orthorhombic W<sub>3</sub>Ta [Cmcm, no. 63] / EAM (force field) / Voigt–Reuss–Hill shear modulus: 130.0 GPa / modulus of elasticity (Hill average): 337.1 GPa / Poisson's ratio (Voigt–Reuss–Hill average): 0.296 / longitudinal wave velocity of the polycrystalline aggregate: 4.906 km s⁻¹ / polycrystalline shear wave velocity: 2.640 km s⁻¹ / Θ<sub>D</sub> (elastic): 346.1 K
orthorhombic Ru<sub>2</sub>TiWC<sub>4</sub> [Pmm2, no. 25] / DFT-PBEsol / E<sub>form</sub>: 0.02 eV per atom
ZnInAlO4 [Imma] / DFT-r2SCAN / average volume per atom: 11.1 Å³/atom
tetragonal AlAgPdPt [P4mm, no. 99] / DFT-PBEsol / lowest zone-centre optic mode frequency (negative when imaginary): 86.15 1/cm / ρ<sub>ab</sub> (phonon-limited, 300 K): 4.315 μΩ cm / 300 K lattice-scattering resistivity along c: 3.359 μΩ cm / electron-phonon coupling constant λ: 0.159 / electron mean free path at 300 K: 30.82 nm
cubic spinel V<sub>2</sub>MgO<sub>4</sub>, (001)-plane biaxial strain: +3% / DFT-PBEsol (remark: not the ground state) / calculated band gap: 0.00 eV
trigonal Zn<sub>2</sub>MgO<sub>3</sub> [P-3m1, no. 164] / DFT-PBEsol / elastic stiffness constant C<sub>33</sub>: 311.7 GPa / elastic stiffness constant C<sub>44</sub>: 67.91 GPa / Poisson's ratio (Voigt–Reuss–Hill average): 0.304 / longitudinal wave velocity of the polycrystalline aggregate: 6.984 km s⁻¹ / polycrystalline shear wave velocity: 3.705 km s⁻¹ / Θ<sub>D</sub> (elastic): 579.8 K
SnB2TiO6 [R-3], +1.6% biaxial strain in the (11-20) plane, other dimensions held / r2SCAN+rVV10 / calculated lowest direct bandgap: 2.364 eV
CdHfN2 [R-3m], +0.8% biaxial strain in the (0001) plane / SCAN+rVV10 / energy difference ΔE with respect to the unstrained lattice: 2.099 meV per atom / mean in-plane stress σ<sub>∥</sub> (positive = tensile): 3.584 GPa
tetragonal CuRu [P4/mmm, no. 123], with the lattice vectors of RuIr / rSCAN (remark: doubtful) / net magnetic moment μ: 0.77 μ_B/atom
monoclinic Pt<sub>2</sub>GeSi [Cm, no. 8] / WC / density of states N(E) averaged over approximately E<sub>F</sub> ± 0.2 eV: 0.319 states/eV per atom
trigonal GaRbPH [P3m1, no. 156] / DD-RSH-CAM / calculated band gap: 2.83 eV
hexagonal ZnAu<sub>3</sub> [P6<sub>3</sub>/mmc, no. 194] / MACE-MPA-0 (machine-learned potential) / lowest zone-centre optic mode frequency (negative when imaginary): 17.98 1/cm